DFT results

compound & system & theory & remark & ETS relative to the separated reactants [eV] & surface reaction barrier starting from the adsorbed state [eV] \\
\hline
amorphous Al2O3 with 7.2 OH per 100 Å² of surface & reaction [C6H6N]* + Mo(CO)6 → [C6H6N]Mo(CO)5* + CO at a full inhibitor layer of aniline (bound by aniline + OH* → C6H6N* + H2O; 4.5 per nm²), surface cell area 1.11 nm² & optB88-vdW//r2SCAN+rVV10 & not checked against measurements; from a constrained structure, not a true saddle; one patch of a glass that a learned potential made; the slab has a lower form & 5.56 & 6.02 \\